Computed values

Q: What does r2SCAN+rVV10 give for ordered ZnSe0.8S0.2(130) surface (I-4)?
A: The surface formation energy is 0.74 J/m2.

Q: What does r²SCAN give for MgNiSnO4(110) surface (Imma)?
A: The surface formation energy is 1.30 J/m2.

Q: What does r²SCAN give for TbMg2(10-10) surface (P63/mmc)?
A: The surface formation energy is 0.95 J/m2.

Q: What does r²SCAN give for spinel MgAl2S4(110) surface (remark: may be polar)?
A: The surface formation energy is 0.79 J/m2.

Task: estimate the r²SCAN result for the (110) surface of TaNbO4 (C2/m).
Answer: surface formation energy 1.10 J/m2

Q: What does r²SCAN give for TiAu4(110) surface (I4/m)?
A: The surface formation energy is 1.31 J/m2.

Task: estimate the r2SCAN+rVV10 result for the (110) surface of Rb3DyO3 (C2/m).
Answer: surface formation energy 0.44 J/m2

Task: estimate the r²SCAN result for CuCrSnSe4(011) surface (Imma) (remark: may be polar).
Answer: surface formation energy 0.42 J/m2

Task: estimate the r²SCAN result for HfCuSiAs(103) surface (P4/nmm).
Answer: surface formation energy 1.48 J/m2

Q: What does r²SCAN give for Y5Al3C4(110) surface (P4/mbm)?
A: The surface formation energy is 1.37 J/m2.

Q: What does r²SCAN give for ordered MgGe0.5Si0.5N2(102) surface (I-42m)?
A: The surface formation energy is 1.84 J/m2.

Q: What does r²SCAN give for Tm5Co2Ag(001) surface (I4/mcm)?
A: The surface formation energy is 0.86 J/m2.

Task: estimate the r²SCAN result for Ni4GeB(130) surface (C2/c) (no spin).
Answer: surface formation energy 1.72 J/m2

Task: estimate the r2SCAN+rVV10 result for the (010) surface of MgSb2Se4 (Cmc21).
Answer: surface formation energy 0.40 J/m2

Q: What does r2SCAN+rVV10 give for ordered CdTe0.8Se0.2(10-11) surface (P3m1) (remark: perhaps lowered by a distortion)?
A: The surface formation energy is 0.40 J/m2.

Q: What does r²SCAN give for ordered Ba0.75Sr0.25O(100) surface (Amm2)?
A: The surface formation energy is 0.41 J/m2.

Q: What does r²SCAN give for the (110) surface of Li4ZrNbTe2O12 (P1) (remark: perhaps lowered by a distortion)?
A: The surface formation energy is 0.69 J/m2.

Task: estimate the r²SCAN result for RuOs(0001) surface (P-6m2).
Answer: surface formation energy 3.01 J/m2

Q: What does r²SCAN give for Heusler-type Mn3Si(111) surface?
A: The surface formation energy is 1.74 J/m2.

Q: What does r2SCAN+rVV10 give for the (210) surface of orthorhombic MgGeN2 (Pna21)?
A: The surface formation energy is 2.19 J/m2.

Task: estimate the r²SCAN result for Cu2SiSe3(010) surface (Cc).
Answer: surface formation energy 0.39 J/m2

Q: What does r²SCAN give for CaBe2P2(10-11) surface (P-3m1)?
A: The surface formation energy is 0.53 J/m2.

Task: estimate the r²SCAN result for C14 ZrFe2(11-20) surface (P63/mmc).
Answer: surface formation energy 2.48 J/m2

Q: What does r2SCAN+rVV10 give for ordered AuI1.5Br0.5(101) surface (P-1) (remark: perhaps lowered by a distortion)?
A: The surface formation energy is 0.18 J/m2.